Calculated properties

HSE06 run on NiSbSe [Pmn2_1, No. 31] finished: calculated band gap = 0.00 eV
mBEEF run on Ba2BeN2 [I4/mmm, No. 139], +0.75% uniaxial strain along [100] finished: calculated Eg^dir = 1.360 eV
evGW0@r2SCAN run on Ba2MgS2Cl2 [I4/mmm, No. 139] finished: calculated Eg^dir = 4.797 eV
r2SCAN run on ordered Si0.25Ge0.75 [R3m, No. 160], +1.5% biaxial strain in the (0001) plane finished: average volume per atom = 22.6 Å³/atom
HSE06 run on FePTe [P2_1/c, No. 14] finished: average volume per atom = 16.3 Å³/atom
OFR2 run on zinc-blende BeS [F-43m], +1% biaxial strain in the (110) plane finished: elastic strain energy = 1.785 meV atom⁻¹, mean in-plane stress σ∥ (positive = tensile) = 2.096 GPa
MACE-MPA-0 (machine-learned potential) run on YScIn2N4 [R-3m, No. 166] (remark: without LO-TO splitting) finished: highest-frequency Γ mode without LO–TO splitting = 491 cm-1
LDA run on MoPt3 [P4/mmm] finished: formation energy = -0.29 eV atom⁻¹
r2SCAN run on ordered Ga0.6Al0.4P0.6Sb0.4 [Imm2, No. 44], -2% biaxial strain in the (001) plane finished: average volume per atom = 23.0 Å³/atom
BEEF-vdW run on TaMoSe2Te2 [P3m1], +1.6% biaxial strain in the (0001) plane, other dimensions held finished: electronic density of states near the Fermi level (within about 0.2 eV) = 0.509 states/eV per atom, elastic strain energy = 5.807 meV atom⁻¹, mean in-plane stress σ∥ (positive = tensile) = 2.330 GPa
rev-vdW-DF2 run on CaThBr6 [C2/m, No. 12] finished: harmonic mean of the directional hole effective masses = 1.815 mₑ
RPA@r2SCAN run on TaSi3C4 [R3m] finished: formation energy = -0.10 eV atom⁻¹
r2SCAN run on BaCdSe2O6 [R-3, No. 148] (remark: doubtful: two programs disagree under PBEsol) finished: electron band mass = 2.54 mₑ
PBEsol run on zinc-blende CdSe [F-43m], +2% biaxial strain in the (110) plane finished: lowest zone-center optical phonon frequency (negative if imaginary) = 159.9 cm-1, Tr(κL)/3 at room temperature = 9.094 W/mK, orientation-averaged phonon thermal conductivity at room temperature for isotopically pure material = 9.388 W/mK [measured: unstrained CdSe (wurtzite, P63mc): thermal conductivity 6.2 W/(m K) (single crystal)]
AM05 run on MgRuCoSi [F-43m], on the lattice of MgRuRhSi finished: electronic density of states near the Fermi level (within about 0.2 eV) = 0.642 states/eV per atom, average electron speed at the Fermi level = 4.045 10⁵ m/s, highest spin moment of any atom = 0.000 μ_B
HSE06 run on Ti4Rh [R-3m] finished: calculated band gap = 0.00 eV
HSE06 run on FrFeF6 [R-3m, No. 166], on the lattice of FrRuF6 finished: magnetic moment = 0.38 μB per atom
r2SCAN+D3(BJ) run on SrMg2P2O8 [R-3, No. 148] finished: formation energy = -2.98 eV atom⁻¹
PBEsol+D3(BJ) run on GaAl2P2As [I-4m2] finished: calculated band gap = 1.37 eV
r2SCAN run on LaSc3S4 [Pm-3m, No. 221] finished: crystal density = 4.136 g/cc, average distance from each atom to its closest neighbor = 2.722 Å, unit-cell edge length a = 5.444 Å, mean bond length at the Sc site for 6-fold coordination = 2.722 Å, mean bond length at the La site for 6-fold coordination = 2.722 Å
PET-OMat-S+D3(BJ) (machine-learned potential) run on SrNbSbO6 [P312, No. 149] finished: VRH shear modulus G = 40.51 GPa, isotropic Young's modulus in the Voigt–Reuss–Hill (VRH) scheme = 106.0 GPa, max. Γ phonon freq. (computed cell) = 687.2 cm-1, VRH Poisson's ratio = 0.309, vL (polycrystal) = 5.417 km s⁻¹, vt (polycrystal) = 2.849 km s⁻¹
OFR2 run on Ni3PdSi8 [Pm-3m, No. 221] finished: formation energy = -0.30 eV atom⁻¹
PBEsol run on HfCuGaAl [Pmmm, No. 47] finished: bulk modulus B = 128 GPa
PBEsol run on CaZnBi [I4/mmm, No. 139] finished: average volume per atom = 25.2 Å³/atom